{"compound": "Ca2ZrTiO6", "space_group": "I4/m", "method": "SevenNet-l3i5 (machine-learned potential)", "softest optical mode frequency at q = 0 (negative if unstable) [cm⁻¹]": -146.7}
{"compound": "AlInN2", "space_group": "P-4m2", "system": "at the lattice parameters of ScInN2", "method": "DFT-PBEsol", "softest optical mode frequency at q = 0 (negative if unstable) [cm⁻¹]": 194.8}
{"compound": "HfSSe", "system": "atomically thin sheet, in-plane strain: +0.5%, biaxial", "method": "DFT (LDA)", "softest optical mode frequency at q = 0 (negative if unstable) [cm⁻¹]": 108.3}
{"compound": "IrPd2NiSi4", "space_group": "Pm", "method": "MACE-MPA-0 (machine-learned potential)", "softest optical mode frequency at q = 0 (negative if unstable) [cm⁻¹]": 83.05}
{"compound": "SnGeSTe", "space_group": "R3m", "method": "CHGNet 0.3.0 (machine-learned potential)", "softest optical mode frequency at q = 0 (negative if unstable) [cm⁻¹]": -38.36}
{"compound": "Ge3Si", "space_group": "P-3m1", "system": "+1.6% uniaxial strain along [0001], other dimensions held", "method": "DFT-PBE", "softest optical mode frequency at q = 0 (negative if unstable) [cm⁻¹]": 55.58}
{"compound": "Nb4Sb2O", "space_group": "P-6m2", "method": "MACE-MPA-0 (machine-learned potential)", "remark": "doubtful: it relaxed to a cell whose proportions differ from the given one's by over 8%", "softest optical mode frequency at q = 0 (negative if unstable) [cm⁻¹]": -51.92}
{"compound": "MoFeCuZn", "space_group": "P4mm", "method": "PET-OMat-S (machine-learned potential)", "softest optical mode frequency at q = 0 (negative if unstable) [cm⁻¹]": 122.4}
{"compound": "TaN", "space_group": "P6_3mc", "method": "DFT-PBE", "softest optical mode frequency at q = 0 (negative if unstable) [cm⁻¹]": 82.13}
{"compound": "NbMoN2", "space_group": "P-3m1", "method": "DFT-PBE", "softest optical mode frequency at q = 0 (negative if unstable) [cm⁻¹]": 188.1}
{"compound": "GaAlSb2", "space_group": "P3m1", "method": "PET-OMat-S (machine-learned potential)", "softest optical mode frequency at q = 0 (negative if unstable) [cm⁻¹]": 45.60}
{"compound": "HfZrN2", "space_group": "P4/mmm", "system": "+3% biaxial strain in the (001) plane", "method": "SevenNet-l3i5 (machine-learned potential)", "softest optical mode frequency at q = 0 (negative if unstable) [cm⁻¹]": 128.5}
{"compound": "LiCdF3", "space_group": "Pm-3m", "method": "DFT-PBEsol", "softest optical mode frequency at q = 0 (negative if unstable) [cm⁻¹]": -227.8, "mean clamped-ion dielectric constant": 2.260, "polarization-averaged long-wavelength refractive index": 1.503, "ne − no": 0.000}
{"compound": "TiSTe", "space_group": "P3m1", "method": "rVV10", "softest optical mode frequency at q = 0 (negative if unstable) [cm⁻¹]": 108.1}
{"compound": "GdNiGa2", "space_group": "Cmmm", "method": "PET-OMat-S (machine-learned potential)", "softest optical mode frequency at q = 0 (negative if unstable) [cm⁻¹]": 64.12}
{"compound": "3R-MoSSe", "space_group": "R3m", "system": "+1% uniaxial strain along [11-20]", "method": "PBE+D3(BJ)", "softest optical mode frequency at q = 0 (negative if unstable) [cm⁻¹]": 205.2, "mean clamped-ion dielectric constant": 14.17, "polarization-averaged long-wavelength refractive index": 3.764}
{"compound": "rutile (TiO2)", "system": "+1% (001) biaxial strain", "method": "AM05", "softest optical mode frequency at q = 0 (negative if unstable) [cm⁻¹]": -90.46}
{"compound": "Cu3Ga", "space_group": "Pm-3m", "method": "DFT-PBEsol", "softest optical mode frequency at q = 0 (negative if unstable) [cm⁻¹]": 159.2}
{"compound": "YInFe2O6", "space_group": "R32", "method": "SevenNet-0 (machine-learned potential)", "softest optical mode frequency at q = 0 (negative if unstable) [cm⁻¹]": -146.7}
{"compound": "cubic BaTiO3", "space_group": "Pm-3m", "system": "under +1.5% shear between [110] and [001]", "method": "PET-OMAD-S (machine-learned potential)", "softest optical mode frequency at q = 0 (negative if unstable) [cm⁻¹]": -195.3}
{"compound": "InGaSSe", "space_group": "P-3m1", "system": "under biaxial strain of +3.6% in the (0001) plane, other dimensions fixed", "method": "PBE+D3(BJ)", "softest optical mode frequency at q = 0 (negative if unstable) [cm⁻¹]": 16.92}
{"compound": "Ga7P4As3", "space_group": "R3", "system": "+1% (0001) biaxial strain", "method": "DFT-PBEsol", "softest optical mode frequency at q = 0 (negative if unstable) [cm⁻¹]": 85.68}
{"compound": "NaGa4", "space_group": "I4/mmm", "system": "[001] axis strained uniaxially by -0.5%", "method": "AM05", "softest optical mode frequency at q = 0 (negative if unstable) [cm⁻¹]": 46.38}
{"compound": "Sn2PbSi5", "space_group": "Pm", "method": "GFN1-xTB (tight binding)", "softest optical mode frequency at q = 0 (negative if unstable) [cm⁻¹]": 26.48}